{"compound": "CaMg6Sc", "space_group": "P-6m2", "method": "WC", "calculated band gap [eV]": 0.00}
{"compound": "Pd2Mg3Ca2", "space_group": "C2/m", "method": "HSE06", "bulk modulus [GPa]": 46}
{"compound": "Cu4In3YO8", "space_group": "R-3m", "method": "PBEsol", "volume [Å³ per atom]": 14.1}
{"compound": "Ga2Te3", "space_group": "Cm", "method": "GW (G0W0@HSE06)", "calculated band gap [eV]": 1.13, "measured": "Ga2Te3 (sphalerite type, F-43m): band gap 1.1 eV"}
{"compound": "AuIn2Ag2Sb", "space_group": "R-3m", "method": "PET-OMAD-S (machine-learned potential)", "shear modulus (Hill average) [GPa]": 8.23, "Young's modulus (Hill average) [GPa]": 23.72, "elastic constant C11 [GPa]": 77.21, "elastic constant C12 [GPa]": 58.28, "elastic constant C13 [GPa]": 63.51, "elastic constant C33 [GPa]": 84.84}
{"compound": "Na3Cs2H5", "space_group": "C2/m", "method": "PBEsol+D3", "remark": "doubtful: it includes the strain energy of another functional's geometry", "energy of formation [eV per atom]": -0.21}
{"compound": "PdTi6Sb", "space_group": "Pm-3", "method": "r2SCAN", "energy of formation [eV per atom]": -0.40}
{"compound": "AlBN2", "space_group": "R3m", "system": "at 4.5 GPa", "method": "mBJ", "calculated band gap [eV]": 4.66}
{"compound": "Ca2IrZnC", "space_group": "P4/mmm", "method": "HSE06", "volume [Å³ per atom]": 20.1}
{"compound": "InAl2P2Sb", "space_group": "I-4m2", "method": "PBEsol on HSE06 bands+SOC", "electron mobility at 300 K (mean over directions) [cm²/(V s)]": 329.9, "electron mobility at 300 K (in the basal plane) [cm²/(V s)]": 465.7, "electron mobility at 300 K (along c) [cm²/(V s)]": 58.30, "hole mobility at 300 K (mean over directions) [cm²/(V s)]": 526.1, "hole mobility at 300 K (in the basal plane) [cm²/(V s)]": 639.9, "hole mobility at 300 K (along c) [cm²/(V s)]": 298.3}
{"compound": "discandium carbide (Sc2C)", "space_group": "Pnnm", "method": "r2SCAN", "energy of formation [eV per atom]": -0.55}
{"compound": "InScRb2Br6", "space_group": "R3", "system": "in the K2ScInBr6 lattice", "method": "r2SCAN", "lowest optical phonon at the zone centre (negative if imaginary) [cm⁻¹]": 22.31, "mean electronic relative permittivity": 3.642, "long-wavelength refractive index (mean over directions)": 1.908}